alpha-quartz silicon(IV) oxide in P3221, Hf atom occupying a Si lattice site adjacent to interstitial F, total magnetization (μB): 0 for q = +1, 1 for q = 0, metastable minimum for q = +1
functional: HISS
remark: the same atoms are lower as another defect; this method missed its lab check
transition level above valence band (+1/0): 0.82 eV
transition level below conduction band (+1/0): 8.16 eV

wurtzite AlN in P63mc, Co on Al's site, net spin 5 μB at charge +1 and 4 μB at charge 0
functional: HISS
remark: this method missed its lab check
transition level above valence band (+1/0): 0.62 eV
transition level below conduction band (+1/0): 5.99 eV

elemental silicon, substitutional Zn dopant adjacent to interstitial Cr, net magnetization 3 μB (q = +1), 4 μB (q = 0)
functional: DD-r²SCAN
transition level above valence band (+1/0): 0.42 eV
transition level below conduction band (+1/0): 0.73 eV

magnesium aluminium oxide spinel in Fd-3m, interstitial Ar
functional: DFT-HSE06
remark: a lower state may be missing; the carriers may be the host's own; a charge may not be stable; the host's gap may be too narrow; this method missed its lab check
transition level above valence band (+2/+1): 2.68 eV
transition level below conduction band (+2/+1): 4.50 eV

Al7GaN8 in Cm, Ca atom occupying an Al lattice site, ordered alloy, Wyckoff position 2a, coordinated by 4 N at an average distance of 1.90 Å
functional: DFT-HSE06
remark: a lower state may be missing; the host's gap may be too narrow; not checked against measurements
transition level above valence band (+1/0): 0.40 eV
transition level below conduction band (+1/0): 4.83 eV
transition level above valence band (0/-1): 0.95 eV
transition level below conduction band (0/-1): 4.28 eV

PbZrO3 in Pbam, interstitial Au
functional: G0W0@r²SCAN + r²SCAN relaxation energies
remark: a lower state may be missing; spin-orbit coupling matters here, and is left out; less sure for a partly filled d or f shell; the carriers may be the host's own; the host's gap is unsure; not converged with the cell's size; not checked against measurements
transition level above valence band (+3/+1): 1.06 eV
transition level above valence band (+1/-1): 2.82 eV

alpha-Al2O3 in R-3c, Au on Al's site, net spin 0 μB at charge +2 and 1 μB at charge +1
functional: HISS
remark: this method missed its lab check
transition level above valence band (+2/+1): 2.30 eV
transition level below conduction band (+2/+1): 7.14 eV

rutile germanium(IV) oxide in P42/mnm, Ga atom occupying a Ge lattice site adjacent to an O monovacancy, lowest-energy structure taken separately for each charge
functional: DD-r²SCAN
remark: its two charges lie on unlike sites or axes; not checked against measurements
transition level above valence band (+1/-1): 3.67 eV
pressure coefficient of the transition level's height above the valence band (+1/-1): -1 meV/GPa
pressure coefficient of the transition level's depth below the conduction band (+1/-1): 53 meV/GPa

Zn4SeS3 in P-43m, interstitial Si, ordered alloy
functional: DFT-HSE06
remark: a lower state may be missing; the host's gap may be too narrow; the guest may have taken a host atom's site; this method missed its lab check
transition level above valence band (+4/+2): 1.01 eV
transition level below conduction band (+4/+2): 2.02 eV

cubic diindium trioxide, Mg atom occupying an In lattice site adjacent to an O monovacancy, at the In site with 6 O neighbors (average distance 2.19 Å), spin moment 1 μB in the +2 charge state and 0 μB in the +1 charge state, with the +1 charge state in a metastable structure
functional: DFT-r2SCAN
remark: one charge would lose its carrier to a band; depends on the cell's size; the host itself traps this carrier about as well; this method missed its lab check
transition level above valence band (+2/+1): -0.29 eV
transition level below conduction band (+2/+1): 1.95 eV

YAG (Y3Al5O12) in Ia-3d, Cu on Y's site
functional: DFT-HSE06
remark: less sure for a partly filled d or f shell; the host's gap may be too narrow; this method missed its lab check
transition level above valence band (0/-1): 1.21 eV
transition level below conduction band (0/-1): 5.07 eV
transition level above valence band (-1/-2): 4.01 eV
transition level below conduction band (-1/-2): 2.28 eV

gallium mononitride, P atom occupying a N lattice site adjacent to interstitial F, net magnetization 1 μB (q = 0), 0 μB (q = -1)
functional: DFT-HSE06
remark: one charge is never the lowest (negative U)
transition level above valence band (0/-1): 1.21 eV
transition level below conduction band (0/-1): 2.01 eV